| crystal | symmetry | case | method | remark | result |
|---|---|---|---|---|---|
| In$_2$AsP | P3m1 | biaxially strained by +2% in the (0001) plane | AM05 | - | energy relative to the unstrained cell 7.804 meV/atom; mean in-plane stress, positive in tension 2.353 GPa |
| YInN$_2$ | P4/nmm | uniaxial strain ε = +0.8% along [110] | DFT-PBE | - | energy relative to the unstrained cell 0.516 meV/atom; uniaxial stress, positive in tension 1.564 GPa |
| hexagonal Mg$_2$Ni | P6$_2$22 | biaxially strained by -1.2% in the (11$\bar{2}$0) plane | EAM (force field) | doubtful: it relaxed to a cell whose proportions differ from the given one's by over 8% | energy relative to the unstrained cell 1.366 meV/atom; mean in-plane stress, positive in tension -0.975 GPa |
| Ge$_2$SiN$_4$ | Cc | [100], [010] shear strain component = +3.6% | DFT-PBE | - | energy relative to the unstrained cell 7.157 meV/atom; shear stress 5.795 GPa |
| C11b WSi$_2$ | - | biaxially strained by +2% in the (001) plane | MACE-MPA-0 (machine-learned potential) | - | energy relative to the unstrained cell 21.67 meV/atom; mean in-plane stress, positive in tension 12.41 GPa |
| MnRh$_2$O$_4$ | Fd$\bar{3}$m | [001], [110] shear strain component = +6.75% | MACE-MPA-0 (machine-learned potential) | - | energy relative to the unstrained cell 8.359 meV/atom; shear stress 3.313 GPa |
| In$_6$Se$_5$S | - | nanosheet, -2% uniaxial strain along the shortest lattice vector | r2SCAN+D3(BJ) | - | energy relative to the unstrained cell 2.463 meV/atom; uniaxial stress, positive in tension -1.166 N/m |
| NaNbO$_3$ | Amm2 | uniaxial strain ε = -2% along [010] | DFT-PBE | - | energy relative to the unstrained cell 3.075 meV/atom; uniaxial stress, positive in tension -3.800 GPa |
| CaMgGe | F$\bar{4}$3m | biaxially strained by -3% in the (111) plane | DFT-PBE | - | energy relative to the unstrained cell 12.30 meV/atom; mean in-plane stress, positive in tension -2.577 GPa |
| Al$_2$NP | R3m | +2.4% (0001) biaxial strain, out-of-plane dimension fixed | DFT-PBEsol | doubtful | energy relative to the unstrained cell 12.02 meV/atom |
| Bi$_2$GaInS$_6$ | P$\bar{6}$m2 | uniaxial strain ε = +1.5% along [0001] | SevenNet-0 (machine-learned potential) | - | energy relative to the unstrained cell 0.896 meV/atom; uniaxial stress, positive in tension 0.768 GPa |
| W2SSe3 | C2/m | +3% biaxial strain in the (100) plane | r2SCAN+D3(BJ) | - | energy relative to the unstrained cell 26.69 meV/atom; mean in-plane stress, positive in tension 6.925 GPa |